Calculated properties

| compound | symmetry | case | method | remark | ionization potential [eV] | lab value |
|---|---|---|---|---|---|---|
| triclinic C26H36Cd2N2S6(010) surface | P-1 | H-terminated, with Cd beneath, from the bulk band edges | HSE06 | - | 5.8 | - |
| orthorhombic La2Se2S(010) surface | Cmc2_1 | Se-terminated, with La beneath, from the bulk band edges | r2SCAN+rVV10 | - | 5.9 | - |
| orthorhombic RbAuUSe3(011) surface | Cmcm | Au-terminated, with Se beneath, from the bulk band edges | r2SCAN+rVV10 | - | 4.8 | - |
| tetragonal CuCd2GaSe4(110) surface | I-42m | CuGaSe2-terminated, with Cd2Se2 beneath, from the bulk band edges | r2SCAN+rVV10 | - | 5.4 | - |
| monoclinic bismuth oxyselenide (Bi2O2Se) | C2/c | (100) facet, Bi-terminated, with O beneath, from the bulk band edges | HSE06 | - | 4.7 | Bi2O2Se (I4/mmm): ionisation energy = 5.1 eV (n-type, valence band level) |
| triclinic FeSnF4(100) surface | P-1 | F-terminated, with Fe beneath, from the bulk band edges | r2SCAN+U | - | 5.3 | - |
| monoclinic Au3F8(010) surface | P2_1/c | F-terminated, with Au beneath, from the bulk band edges | HSE06 | - | 9.5 | - |
| tetragonal BaCe2FeS5(101) surface | I4/mcm | terminated by a half-occupied layer of S, with S, Ce and S beneath, from the bulk band edges | r2SCAN | - | 4.7 | - |
| HgCdSe2 | Pmn21 | (010) surface, ending in HgSe over HgSe, from the bulk band edges | r2SCAN+rVV10 | - | 5.7 | - |
| orthorhombic Ag3NbSe2S2(111) surface | Cmm2 | terminated by AgSe (out of Ag2Se), with AgNbSeS beneath, from the bulk band edges | HSE06 | - | 5.3 | - |
| TlTmS2 | R-3m | (0001) surface, ending in half a plane of Tl over S, from the bulk band edges | HSE06 | 4f levels left out | 4.1 | - |
| Ba2Mg(BO3)2 | R-3m | (01-15) surface, ending in O over 2 O, from the bulk band edges | HSE06 | - | 5.9 | - |
| Bi(TeO3)I | P21/c | (110) surface, ending in O over O (out of TeO2), Te, TeO (out of TeO2) and O, from the bulk band edges | r2SCAN+rVV10 | - | 6.0 | - |
| monoclinic MnP2O7(010) surface | P2_1/c | O-terminated, with O beneath, from the bulk band edges | HSE06 | - | 9.8 | - |
| orthorhombic Ba2Y3Si2O8F5(100) surface | Pba2 | F-terminated, with O beneath, from the bulk band edges | HSE06 | - | 7.5 | - |
| orthorhombic Zr6O11(011) surface | Pmm2 | O-terminated, with O, 2 Zr, O, O, O, O, 2 Zr, O, O, O and O beneath, from the bulk band edges | HSE06 | - | 3.2 | - |
| Mg(OH)F | Pnma | (100) surface, ending in O over H, from the bulk band edges | r2SCAN | - | 6.6 | - |
| monoclinic Sr2LaSbO6(001) surface | P2_1/c | O-terminated, with O and LaSb beneath, from the bulk band edges | r2SCAN | - | 5.4 | - |
| tetragonal Sr8Bi4OF2(001) surface | I4/mmm | Sr-terminated, with Bi beneath, from the bulk band edges | HSE06 | - | 3.2 | - |
| Mg5Te4Se | P3m1 | (11-20) surface, ending in Mg5Te4Se over Mg5Te4Se, from the bulk band edges | r2SCAN+rVV10 | - | 6.0 | - |
| NaNd2IrO6 | P21/c | (010) surface, ending in O over O, from the bulk band edges | HSE06 | 4f levels left out | 5.7 | - |
| PbFe2(AsO4)2(OH)2 | C2/m | (201) surface, ending in O over 2 O, from the bulk band edges | HSE06 | - | 8.1 | - |
| monoclinic Ba2InIrO6(100) surface | C2/m | terminated by BaO (out of Ba2InIrO), with 2 O, BaInIr (out of Ba2InIrO) and O beneath, from the bulk band edges | r2SCAN | - | 3.1 | - |
| rock-salt barium selenide(210) surface | - | terminated by a half-occupied layer of BaSe, with BaSe beneath, from the bulk band edges | HSE06 | - | 4.9 | BaSe (cubic, Fm-3m): ionisation energy = 4.7 eV (298 K, photoelectric threshold) |
| monoclinic LaCO(001) surface | C2/m | O-terminated, with La beneath, from the bulk band edges | r2SCAN | - | 5.4 | - |
| PtGe2Te2Se2 | C2/m | (001) surface, ending in Se over GeTe, from the bulk band edges | HSE06 | - | 5.5 | - |
| monoclinic lithium yttrium tungstate (LiYW2O8) | P2/c | (010) facet, terminated by 4 O, with Y beneath, from the bulk band edges | HSE06 | - | 8.6 | - |
| SiAs4Se8 | F-43m | (311) surface, ending in As over half a plane of Se and As, from the bulk band edges | HSE06 | - | 5.3 | - |
| wurtzite-derived cadmium germanium nitride(100) surface | - | N-terminated, with CdGe beneath, from the bulk band edges | r2SCAN | - | 5.9 | - |
| rhombohedral magnesium zirconate (MgZrO3) | R3c | (11-20) facet, terminated by a half-occupied layer of O, with O, a half-occupied layer of O and Mg2Zr2 beneath, from the bulk band edges | r2SCAN | - | 7.4 | - |
| tetragonal Cu2InGaSe4(101) surface | I-4 | Se-terminated, with In, Se and Ga beneath, from the bulk band edges | r2SCAN | - | 5.1 | - |
| Bi12GeO20 | I23 | (310) surface, ending in Bi (out of Bi2O3) over half a plane of O, 3 O, half a plane of O, O, BiO3 (out of Bi2O3) and BiO, from the bulk band edges | HSE06 | - | 5.8 | - |